{"formula": "Sc4HfRu", "sg": "P4/mmm", "case": "(110) surface, 4.5 Å film", "xc": "PBEsol", "workfunction [eV]": 3.47}
{"formula": "ZrIn2Al", "sg": "No. 139", "xc": "r2SCAN+SOC", "DOS within ~0.4 eV of EF [states/eV per atom]": 0.323}
{"formula": "Ba2MgAu", "sg": "No. 160", "case": "Pb replacing Mg, 1 in every 7 substituted", "xc": "GAM", "DOS within ~0.4 eV of EF [states/eV per atom]": 1.047}
{"formula": "AcScTeO6", "sg": "No. 149", "case": "neutral O vacancy defect, supercell size: 27 atoms", "xc": "HSE06", "calculated largest gap near EF [eV]": 3.637, "calculated gap between the highest occupied and lowest unoccupied levels [eV]": 3.637}
{"formula": "Co3Ga(100)", "sg": "No. 139", "case": "5.4 Å thick film", "xc": "HSE06", "remark": "doubtful: it includes the strain energy of another functional's geometry", "surface energy [J m-2]": 1.50}
{"formula": "WMoC(100)", "sg": "No. 29", "case": "9.0 Å thick film", "xc": "r2SCAN", "average nearest-neighbor distance ⟨dNN⟩ [Å]": 2.076, "slab thickness between the outermost nuclei [Å]": 7.691, "shortest nearest-neighbor distance [Å]": 2.026}
{"formula": "PbSi5Ge6", "sg": "No. 156", "case": "As replacing Ge (site 2 of 6), 1 in every 18 substituted", "xc": "PBEsol", "substitution energy [eV]": -0.02}
{"formula": "Au4In3Sb", "sg": "No. 139", "case": "neutral Au vacancy defect (next to 5 In and 1 Sb), 32 atoms per supercell, pure elements as reference", "xc": "HSE06", "remark": "doubtful: it includes the strain energy of another functional's geometry", "E_form [eV]": 0.55}